DFT results

When the (100) surface of ThAu2Si2 (space group I4/mmm) (4.3 Å film) is calculated with PBEsol, the WF is 4.32 eV. We ran vdW-DF3-opt2 on the (100) AuSnSb$_2$ surface (space group Cmmm) (11.8 Å film) and found that its WF is 4.28 eV. We ran vdW-DF-cx on a (110)-oriented film of ordered Zr$_{0.5}$Ti$_{0.5}$Pd (about 13 Å thick (on the ordered crystal's own axes), with Ni for the outermost Pd) and found that its WF is 3.08 eV. We ran r2SCAN+SOC on the (010) Zr$_2$Mo$_3$Si$_4$ surface (space group P2$_1$/c) (10.1 Å film) and found that its WF is 3.65 eV. When the (110) V$_5$Cr$_3$ surface (space group P4/mmm) (8.2 Å film) is calculated with r2SCAN, the WF is 4.84 eV. We ran r2SCAN on a (10-10)-oriented surface of Au1 Pd2 Te6 (space group P-31m) (12.3 Å thick film) and found that its WF is 4.95 eV. When the (110) V$_5$WRu$_4$ surface (space group P4/mmm) (8.5 Å film) is calculated with HSE06, the WF is 4.80 eV. When the (100) V$_6$Mo surface (space group C2/m) (17.8 Å film) is calculated with PBEsol, the WF is 4.05 eV. We ran HSE06 on the (11$\bar{2}$0) Co$_4$PdNi surface (space group P3m1) (6.3 Å film) (remark: doubtful: the run may have ended in a false, metastable or unconverged electronic or spin state) and found that its WF is 4.16 eV. We ran N12 on the (010) YSc$_5$P$_6$ surface (space group C2/m) (16.9 Å film) and found that its WF is 4.02 eV. We ran r2SCAN+SOC on the (010) TaNb$_2$W$_2$Mo surface (space group Amm2) (9.0 Å film) and found that its WF is 4.67 eV. When the (11-20) surface of Ni2Cu2Al3 (space group R3m) (5.4 Å film) is calculated with HSE06, the WF is 4.29 eV. We ran PBEsol on the (10$\bar{1}$0) RhCo$_2$NiAl$_4$ surface (space group R$\bar{3}$m) (5.9 Å film) and found that its WF is 4.44 eV. We ran PBEsol on a (100) film of Ti2In5 (about 10 Å thick, with Ga for the outermost In) and found that its WF is 3.95 eV. We ran HSE06 on an isolated sheet of In$_3$Se$_4$ and found that its WF is 5.04 eV. When the (010) surface of Mo3Ag (space group Cmmm) (6.5 Å film) is calculated with r2SCAN, the WF is 4.60 eV.